DFT-r2SCAN gives CaPd₄Zn₂In (R3̄m) an electron occupation of the 5p subshell per indium atom of 2.6 and a centroid of the occupied In 5p PDOS (EF = 0) of -3.39 eV.

r²SCAN+rVV10 predicts that Sr₄SeS₃ (C2/m) has an electron occupation of the 4p subshell per selenium atom of 5.5, a Se 4p-band center vs. VBM (occupied states) of -1.00 eV, an electron occupation of the 3p subshell per sulfur atom of 5.5 and a S 3p-band center vs. VBM (occupied states) of -1.24 eV.

DFT-r2SCAN gives Tb3AlC (Pm-3m) an electron occupation of the 5d subshell per terbium atom of 1.9, a centroid of the occupied Tb 5d PDOS (EF = 0) of -1.65 eV, an electron occupation of the 3p subshell per aluminum atom of 2.6, a centroid of the occupied Al 3p PDOS (EF = 0) of -0.93 eV, an electron occupation of the 2p subshell per carbon atom of 3.3 and a centroid of the occupied C 2p PDOS (EF = 0) of -1.77 eV.

r²SCAN+rVV10 gives Rb₅Nb₂S₄Br₉ (Immm) an electron occupation of the 4p subshell per rubidium atom of 6.0, a Rb 4p-band center vs. VBM (occupied states) of -10.38 eV, an electron occupation of the 4d subshell per niobium atom of 3.9, an electron occupation of the 3p subshell per sulfur atom of 4.2, an electron occupation of the 4p subshell per bromine atom of 5.6 and a Br 4p-band center vs. VBM (occupied states) of -2.33 eV.

DFT-r2SCAN gives Y2MgCoC (P4/mmm) an electron occupation of the 4d subshell per yttrium atom of 2.3, a centroid of the occupied Y 4d PDOS (EF = 0) of -1.90 eV, an electron occupation of the 3d subshell per cobalt atom of 7.7, a centroid of the occupied Co 3d PDOS (EF = 0) of -2.51 eV, an electron occupation of the 2p subshell per carbon atom of 3.4 and a centroid of the occupied C 2p PDOS (EF = 0) of -3.40 eV.

r²SCAN+rVV10 gives Ba₂AuGa (R3m) an electron occupation of the 4p subshell per gallium atom of 3.0 and a centroid of the occupied Ga 4p PDOS (EF = 0) of -1.94 eV.

r²SCAN+rVV10 gives (HCl)(HI) (Cm) an electron occupation of the 1s subshell per hydrogen atom of 0.5, a H 1s-band center vs. VBM (occupied states) of -5.04 eV, an electron occupation of the 5p subshell per iodine atom of 5.1, an I 5p-band center vs. VBM (occupied states) of -1.55 eV, an electron occupation of the 3p subshell per chlorine atom of 5.3 and a Cl 3p-band center vs. VBM (occupied states) of -3.03 eV.

DFT-r2SCAN predicts that Ba3Ga2Sn4 (C2/m) has an electron occupation of the 5s subshell per tin atom of 1.4, a centroid of the occupied Sn 5s PDOS (EF = 0) of -7.43 eV, an electron occupation of the 5p subshell per tin atom of 3.1 and a centroid of the occupied Sn 5p PDOS (EF = 0) of -2.38 eV.

DFT-r2SCAN predicts that HfRh₂IrB (P4/mmm) has an electron occupation of the 5d subshell per hafnium atom of 2.6, a centroid of the occupied Hf 5d PDOS (EF = 0) of -3.78 eV, an electron occupation of the 4d subshell per rhodium atom of 8.3, a centroid of the occupied Rh 4d PDOS (EF = 0) of -3.50 eV, an electron occupation of the 5d subshell per iridium atom of 8.0 and a centroid of the occupied Ir 5d PDOS (EF = 0) of -3.87 eV.

r²SCAN+U gives MoSiP₃O₁₁ (R3̄c) an electron occupation of the 4d subshell per molybdenum atom of 4.0, a Mo 4d-band center vs. VBM (occupied states) of -2.39 eV, an electron occupation of the 3p subshell per silicon atom of 0.9, a Si 3p-band center vs. VBM (occupied states) of -7.75 eV, an electron occupation of the 3p subshell per phosphorus atom of 1.1 and a P 3p-band center vs. VBM (occupied states) of -7.02 eV.

r²SCAN+rVV10 predicts that michenerite (BiPdTe) has an electron occupation of the 5s subshell per tellurium atom of 1.8, a centroid of the occupied Te 5s PDOS (EF = 0) of -11.71 eV, an electron occupation of the 5p subshell per tellurium atom of 4.2 and a centroid of the occupied Te 5p PDOS (EF = 0) of -3.41 eV.

DFT-r2SCAN predicts that Ca3LaZn8 (R3m) has an electron occupation of the 5d subshell per lanthanum atom of 3.4, a centroid of the occupied La 5d PDOS (EF = 0) of -1.71 eV, an electron occupation of the 4f subshell per lanthanum atom of 0.2, a centroid of the occupied La 4f PDOS (EF = 0) of -0.97 eV, an electron occupation of the 3d subshell per zinc atom of 10 and a centroid of the occupied Zn 3d PDOS (EF = 0) of -7.26 eV.

DFT-r2SCAN predicts that Ba₃PtIn (C2/m) has an electron occupation of the 5p subshell per indium atom of 2.8 and a centroid of the occupied In 5p PDOS (EF = 0) of -0.80 eV.

DFT-r2SCAN gives La₂NiPd₃As₄ (P4̄m2) an electron occupation of the 4d subshell per palladium atom of 9.2, a centroid of the occupied Pd 4d PDOS (EF = 0) of -3.82 eV, an electron occupation of the 4s subshell per arsenic atom of 1.6, a centroid of the occupied As 4s PDOS (EF = 0) of -11.54 eV, an electron occupation of the 4p subshell per arsenic atom of 3.6 and a centroid of the occupied As 4p PDOS (EF = 0) of -3.89 eV.

DFT-r2SCAN gives FrLiLa₂O₄ (Cmcm) an electron occupation of the 5d subshell per lanthanum atom of 1.3, a La 5d-band center vs. VBM (occupied states) of -1.59 eV, an electron occupation of the 4f subshell per lanthanum atom of 0.2, a La 4f-band center vs. VBM (occupied states) of -0.80 eV, an electron occupation of the 2p subshell per oxygen atom of 4.9 and an O 2p-band center vs. VBM (occupied states) of -1.07 eV.

DFT-r2SCAN predicts that KLiMoO₄·H₂O (Pbca) has an electron occupation of the 3p subshell per potassium atom of 6.0, a K 3p-band center vs. VBM (occupied states) of -10.71 eV, an electron occupation of the 4d subshell per molybdenum atom of 3.4, a Mo 4d-band center vs. VBM (occupied states) of -3.05 eV, an electron occupation of the 2p subshell per oxygen atom of 4.9 and an O 2p-band center vs. VBM (occupied states) of -1.60 eV.